Simulation summary

According to optB88-vdW//rev-vdW-DF2, the elementary step CH₃CO* → CH₂CO* + H* on the Si-terminated (011) surface of IrSi (axes b < a < c) (remark: the same calculation in rev-vdW-DF2 missed its lab check) has an activation barrier from the adsorbed reactant of 1.22 eV.
According to rev-vdW-DF2//r2SCAN+rVV10, the reaction Y(Me2amd)* + 2 F* → Y vacancy + YF2(Me2amd)(g) (Me2amd = N,N'-dimethylacetamidinate) at a top Y atom (originally bonded to 8 F) on (010) YF₃ surface (1.66 nm^2 surface supercell) (remark: not checked against measurements) has a desorption energy of the etch product of 4.88 eV.
According to HSE06 hybrid DFT, interstitial N in beta-Ga2O3 in C2/m (charge +2, spin 1/2, about C1 symmetry, nucleus: Ga with 4 O at 1.83 to 1.89 Å, 2.86 Å from the atom with the most spin) has a quadrupole coupling eQVzz/h of ⁶⁹Ga of 14.6 MHz, a field-gradient asymmetry η of 0.73, a net spin on the atom (in its Voronoi cell) of 0.003 electrons and a net d spin on the atom (in its PAW sphere) of 0.001 electrons.
At the PBEsol on r2SCAN+rVV10 geometries level, rocksalt MgO with 2 Mg replaced by Be in a supercell of 16 formula units (one quasi-random cell, (111) film clamped to the lattice of NbN, space group P1, pseudocubic axes a ≤ b ≤ c) (remark: this method missed its lab check) shows an optical permittivity along a of 3.25, an optical permittivity along b of 3.26 and an optical permittivity along c of 3.28.
At the B2GP-PLYP-D3(BJ)//ωB97X-D3(BJ) level, gaseous RhCp(CO)2 (name: dicarbonyl(cyclopentadienyl)rhodium) (remark: not checked against measurements) shows a vertical ionization energy of 7.67 eV, an adiabatic ionization energy of 7.54 eV, an adiabatic electron affinity of 0.64 eV and an anion vertical detachment energy of 1.48 eV.
According to rev-vdW-DF2, Si substituting for one Al atom at a depth of 4.2 Å in Al/Ru-terminated RuAl(110) (remark: this method missed its lab check on pure metals) has a substitution energy (Si taken from solid Si, Al returned to solid Al) of -0.36 eV.
At the TASK on r2SCAN geometries level, F-substituted ZnO (P63mc, O-site dopant fraction 6.25%, dopant concentration 2.6×10²¹ cm⁻³) (without spin-orbit coupling, periodic arrangement of neutral dopant atoms, undoped bulk r2SCAN cell dimensions) (remark: the same calculation in HSE06 missed its lab check) shows a theoretical change in the band gap (undoped host with as many electrons in jellium) of -0.145 eV, a rise of the absorption edge (undoped host with as many electrons in jellium) of 1.833 eV, an optical effective mass (undoped host with as many electrons in jellium) of 0.556 m_e and a unscreened plasma energy (undoped host with as many electrons in jellium) of 2.56 eV.
According to r2SCAN+rVV10, a TiO₂/ZrO₂ superlattice (rutile phase, (001) stacking) (5 and 1 cation planes in turn, stress-free, space group Cmcm, the ideal rutile cell's axes a ≤ b) (remark: not checked against measurements; the rutile cell can't hold a distortion that may lower it) has a lattice constant a of 4.635 Å, a lattice constant b of 4.635 Å, a lattice constant c of 3.008 Å, a volume per formula unit of 32.30 Å³ and a largest deviation of a cell angle from 90° of 0.7 degrees.
According to HISS, a vacant N site near the interface of Si₃N₄ on both polar faces of Al₀.₂₅Ga₀.₇₅N (interface 2 between Al₀.₂₅Ga₀.₇₅N (N face, (0001̄)) and amorphous Si₃N₄, 2.3 Å into the Si₃N₄, 3 Si nearest neighbours) (remark: one site in one model; a nearby site is lower; a lower state of another sort isn't counted; the defect moves or rebonds away from this site; not converged with the cell's size; the same calculation in HSE06 missed its lab check) has an effective correlation energy U (charge 0) of -0.87 eV and an effective correlation energy U (charge -1) of 3.61 eV.
At the r2SCAN on r2SCAN+rVV10 geometries level, one NO molecule in Si₃₂C₁₆O₄₈H₃₂ model of organosilicate glass (SiCOH) in which one bridge in four is CH₂ (lowest-energy interstitial site of one cell, centre 3.08 Å from the nearest pristine host atom, shortest contact with the host N···O 2.88 Å) (remark: not checked against measurements; the glass is a bond-switching model; the search can miss sites where the gas takes an electron or reacts) shows a solution energy (from the free gas, negative if bound) of -0.11 eV.
At the GGA-PBEsol level, polar orthorhombic (Pca21) HfO2 with N on 3.12% of the anion sites and F on 3.12% of the anion sites (zero stress, Hf₃₂O₆₀N₂F₂ supercell, single domain, axis 1 ∥ long axis, axis 3 ∥ P (fluorite reference)) (remark: not checked against measurements) shows a piezoelectric constant e33 of -1.05 C/m², a piezoelectric constant e31 of -1.47 C/m², a piezoelectric constant e32 of -1.33 C/m², a piezoelectric constant e15 of -0.23 C/m² and a piezoelectric constant e24 of 0.62 C/m².
According to GGA-PBEsol, F at the Σ3 (112) coherent twin (symmetric tilt about [11̄0]) in bcc Mo (solute coverage 1.37 atoms/nm²) (remark: the same calculation in r2SCAN missed its lab check) has a segregation energy from its most stable site in bulk Mo (negative if bound) (most stable site) of -0.82 eV.
At the LAK level, Li₂AgIn in F4̄3m, No. 216 (remark: not checked against measurements) shows a product ρλ of resistivity and mean free path (constant mean free path) of 9.67 ×10⁻¹⁶ Ω m².
According to LAK on r2SCAN geometries, an O atom (bonded to 4 In; 2.89 Å from the defect) at an O vacancy holding one H (charge +1; as H on metal; the missing O was bonded to 3 In; nearest metals In at 1.9 Å, In at 2.3 Å, In at 2.4 Å, In at 3.4 Å and In at 4.0 Å) in In₂O₃ (amorphous) (remark: such values missed their lab check; a learned potential made the glass) has a quadrupole coupling C_Q of ¹⁷O of 0.98 MHz.
According to ωB97M-V/SMD//B3LYP-D4, the second transition state in the aqueous cleavage of the Si-O bond of Si(OH)2F-OSiH3 (a cluster model of SiO2) by acid hydrolysis with H3O⁺ (4 further explicit waters, etchant at 1 mol/L, associative path; at this point: H transfer) has a Si-O Wiberg bond order (bond to the leaving group) of 0.69, an intrinsic atomic orbital charge on the central Si of 1.93 e and an intrinsic atomic orbital charge on the leaving O of -1.03 e.
At the RPBE//r2SCAN+rVV10 level, the reaction O-H* + O-Hf(NMe2)3* → (O)2Hf(NMe2)2* + HNMe2 (later ligand exchange; following O-H* + Hf(NMe2)4 → O-Hf(NMe2)3* + HNMe2; the grafted Hf is bonded to two O and one OH of the surface) on hydroxylated m-HfO₂(001) (7.6 bridging OH nm⁻²) (periodic surface cell, 1.06 nm²) (remark: not checked against measurements) shows a reaction energy (to the separated products) of -0.58 eV, a reaction energy (to the adsorbed products, before desorption) of -0.73 eV and a desorption energy of the gaseous product of 0.15 eV.
According to transition-state theory on rev-vdW-DF2//r2SCAN+rVV10, the reaction GeH4(g) + H* → GeH3* + H2(g) (exchange with a surface group; the molecule's Ge atom gives one of its own H atoms to the leaving group, and takes the surface's) at a surface Si atom on H/Si(001)-(2×1) with ε∥ = +1.5% (periodic surface cell, 2.44 nm²) (remark: not checked against measurements; a lower path may exist) has a log10 of the rate of crossing the barrier in s⁻¹ (from the gas at 1 Torr, per free site, 400 °C) of -8.5, a log10 of the rate of crossing the barrier in s⁻¹ (from the gas at 1 Torr, per free site, 600 °C) of -5.3, a log10 of the rate of crossing the barrier in s⁻¹ (from the gas at 1 Torr, per free site, 800 °C) of -3.2, a log10 of the rate of crossing the barrier in s⁻¹ (from the gas at 1 Torr, per free site, 1000 °C) of -1.8 and a log10 of the rate constant of crossing the barrier in s⁻¹ (from the adsorbed state, 400 °C) of -0.6.
At the GGA-PBEsol level, Ni at the Σ5 (310)[001] symmetric tilt grain boundary of Rh (fcc) (substitutional (Rh replaced), solute loading 4.38 atoms per nm²) (remark: the functionals differ on the solute's moment) shows a magnetic moment of the Ni solute of 0.00 μB.
At the HSE06 on r2SCAN geometries level, an O atom (bonded to 2 In and 2 Zn; 2.54 Å from the defect) at an O vacancy (charge 0; the missing O was bonded to 2 In and 1 Zn; nearest metals In at 1.3 Å, In at 2.2 Å, Zn at 2.8 Å, Ga at 3.2 Å and In at 3.5 Å) in amorphous 3:1:1 indium-gallium-zinc oxide (remark: such values missed their lab check; a learned potential made the glass; includes a lasting rearrangement of the glass; the sign means little, as η is near 1) shows a quadrupole coupling C_Q of ¹⁷O of 3.76 MHz.
According to ωB97M-V//r2SCAN+rVV10, the reaction Zn* + 2 F* + C2H6(g) → Zn vacancy + ZnF(C2H5)(g) + HF(g) at a top Zn atom (originally bonded to 4 F and 1 O) on fluorinated wurtzite ZnO(10-10), with 11.9 F per nm² (1.34 nm² cell) (remark: r2SCAN+rVV10 missed its lab check on which materials etch; the surface is metastable, as it has a lower form) has an overall reaction energy per atom removed of 3.38 eV.
At the ωB97M-V//ωB97X-D3(BJ) level, gaseous Bi(SiH3)2⁻ (anion of: bis(silyl)bismuth) shows a ground-state spin multiplicity of 1.
According to HSE06-D3(BJ) on r2SCAN+rVV10 geometries, a stack of α-In2Se3-type In2S3 (fourfold side down), α-In2Se3-type In2S3 (fourfold side up) and α-In2Se3-type In2S3 (fourfold side up) (bottom to top) in AbBcA BaCcB CbAaC stacking (stacking notation starts at the bottom, capitals mark anions) (remark: not checked against measurements) has an electrostatic potential step (vacuum above minus below) of 1693.8 mV and an out-of-plane 2D polarization (positive upward) of 14.997 pC/m.
According to r2SCAN with HSE06 band edges, a Ru atom occupying a Si lattice site (Ru_Si) in sinoite (Si₂ON₂) (remark: a charge may not be stable; a further charge may be stable; the carriers may be the host's own) has a highest stable charge of 2 e and a lowest stable charge of -4 e.
At the ωB97X-D3(BJ) level, gaseous Ta(CF3)Cl4⁺ (doublet, cation of: tetrachloro(trifluoromethyl)tantalum) shows a zero-point energy of 0.533 eV.
At the r2SCAN + Boltzmann transport level, CaZn₅ in P6/mmm, No. 191 (remark: this method missed its lab check) shows a phonon-limited resistivity at 673 K (along a) of 33.3 μΩ cm, a phonon-limited resistivity at 673 K (along c) of 21.7 μΩ cm and a phonon-limited resistivity at 673 K (averaged over directions) of 28.3 μΩ cm.
According to transition-state theory on HSE06-D3(BJ)//r2SCAN+rVV10, the reaction Zr(NMe2)4 → Zr(NMe2)3* + NMe2* (Zr(NMe2)4 = tetrakis(dimethylamido)zirconium) at a full inhibitor layer of acetic acid (bound by AcOH + OH* → C2H3O2* + H2O; 4.5 per nm²), less one molecule per cell, on hydroxylated monoclinic ZrO₂ (1̄11) surface with a bridging OH density of 4.5 nm⁻² (1.33 nm² slab cell, gas phase at 10 Pa) (remark: not checked against measurements; from a constrained structure, not a true saddle; with estimated vibrations) has a log10 of the rate constant of the reaction from the adsorbed state in s⁻¹ (250 °C) of 0.0.
According to RPBE, a Zr atom occupying a Ni lattice site (Zr_Ni) in NiSi in Pnma, No. 62 (remark: not checked against measurements) has a formation energy relative to that of Zr's most stable site (extreme Ni-rich limit, where a native defect costs no energy) of 2.40 eV, a formation energy relative to that of Zr's most stable site (extreme Si-rich limit, where a native defect costs no energy) of 0.00 eV and a formation energy relative to that of Zr's most stable site (chemical potentials midway between their two extremes) of 0.52 eV.
According to r2SCAN+rVV10//rev-vdW-DF2, the step in which adsorbed CCCHO and adsorbed O react to give adsorbed CCCO and adsorbed OH on Cu(111) (remark: not checked against measurements) has a reaction energy (each species adsorbed separately) of -0.13 eV.
At the ωB97M-V/SMD//B3LYP-D4 level, the rupture of the Si–Br bond of the post-halogen-etch silicon model cluster Si(SiH₃)₃–Br by HF(aq) (no further explicit waters, etchant at 1 mol/L, direct path with no adduct) (remark: this method missed its lab check; the change with temperature is unreliable) shows a Gibbs energy barrier at 80 °C (largest rise from the reactants or any minimum reached first) of 154.7 kJ/mol and a log10 of the Eyring rate per bond in s⁻¹ (80 °C, 1 mol/L of etchant) of -10.0.
According to r2SCAN+rVV10, the reaction RuO4 → RuO3* + O* at a full inhibitor layer of thiophene (bound by thiophene → C4H3S* + ½ H2; 3.9 per nm²), less one molecule per cell, on TiN(100) (clean surface) (simulation cell cross-section 1.78 nm²) (remark: an unconfirmed saddle; other bonds change too) has a reacting Ru-O distance at the transition state of 2.81 Å and a reacting O-Ti distance at the transition state of 1.69 Å.
At the LAK + Boltzmann transport with a constant mean free path level, alpha-NaHg (r²SCAN meta-GGA geometry, axes labelled b, a, c from longest to shortest) (remark: the same calculation in r2SCAN missed its lab check; so anisotropic that a polycrystal's value can lie far from the mean) shows an ordinary weak-field Hall coefficient at 295 K (negative if electron-like) (field along a) of -4.82 ×10⁻¹⁰ m³/C, an ordinary weak-field Hall coefficient at 295 K (negative if electron-like) (field along b) of -3.26 ×10⁻¹⁰ m³/C, an ordinary weak-field Hall coefficient at 295 K (negative if electron-like) (field along c) of -4.71 ×10⁻¹⁰ m³/C and an ordinary weak-field Hall coefficient at 295 K (negative if electron-like) (averaged over directions) of -4.26 ×10⁻¹⁰ m³/C.
According to ωB97M-V/SMD//B3LYP-D4 with 12 explicit outer waters, [Ni(C₂H₂O₂S)(H₂O)₄](aq) (octahedral, triplet, ligand bound by 1 carboxyl O and 1 thiol S; ligand, in any protonation state: thioglycolate) has a total intrinsic atomic orbital charge on the outer waters of -0.06 e.